## X2-scandium oxyorthosilicate
r2SCAN0 results
remark: without LO-TO splitting
highest-frequency Γ mode without LO–TO splitting: 1051 cm-1

## Ti$_8$O$_{13}$ (R$\bar{3}$, No. 148)
r2SCANh results
remark: without LO-TO splitting
highest-frequency Γ mode without LO–TO splitting: 752 cm-1

## HfVO$_4$ (P2/c, No. 13)
r2SCAN+U results
remark: without LO-TO splitting
highest-frequency Γ mode without LO–TO splitting: 792 cm-1

## NaAg$_2$GaF$_6$ (P2$_1$/c, No. 14)
r2SCAN0 results
remark: without LO-TO splitting
highest-frequency Γ mode without LO–TO splitting: 556 cm-1

## Li$_2$Mg$_3$Si$_2$ (R3m, No. 160)
r2SCANh results
remark: without LO-TO splitting
highest-frequency Γ mode without LO–TO splitting: 403 cm-1

## MnFe$_3$Nb$_8$O$_{24}$ (P2, No. 3)
r2SCAN+U results
remark: without LO-TO splitting
highest-frequency Γ mode without LO–TO splitting: 871 cm-1

## Ca$_2$FeO$_3$Cl (P4/nmm, No. 129)
DFT (r2SCAN) results
remark: without LO-TO splitting
highest-frequency Γ mode without LO–TO splitting: 690 cm-1

## CdGe$_2$O$_5$ (P$\bar{1}$, No. 2)
DFT (r2SCAN) results
remark: without LO-TO splitting
highest-frequency Γ mode without LO–TO splitting: 869 cm-1

## InAl$_2$N$_3$ (Cmc2$_1$, No. 36)
r2SCANh results
remark: without LO-TO splitting
highest-frequency Γ mode without LO–TO splitting: 800 cm-1

## MgBe$_2$As$_2$ (P$\bar{3}$m1, No. 164)
r2SCANh results
remark: without LO-TO splitting
highest-frequency Γ mode without LO–TO splitting: 488 cm-1

## Mg$_3$Nb$_2$O$_8$ (Cmce, No. 64)
DFT (r2SCAN) results
remark: without LO-TO splitting
highest-frequency Γ mode without LO–TO splitting: 872 cm-1

## LaScS$_3$ (Pnma, No. 62)
DFT (r2SCAN) results
remark: without LO-TO splitting
highest-frequency Γ mode without LO–TO splitting: 357 cm-1

## ordered Mg$_{0.5}$Cd$_{0.5}$Te (P$\bar{4}$m2, No. 115)
HSEsol results
remark: without LO-TO splitting
highest-frequency Γ mode without LO–TO splitting: 260 cm-1

## CsK$_2$Sc(PO$_4$)$_2$ (P$\bar{3}$m1, No. 164)
DFT (r2SCAN) results
remark: without LO-TO splitting
highest-frequency Γ mode without LO–TO splitting: 1164 cm-1

## Cs$_3$HgI$_5$ (Pbca, No. 61)
r2SCAN+rVV10 results
remark: without LO-TO splitting
highest-frequency Γ mode without LO–TO splitting: 144 cm-1

## BaSi(PO4)2 (C2/m)
r2SCAN0 results
remark: without LO-TO splitting
highest-frequency Γ mode without LO–TO splitting: 1259 cm-1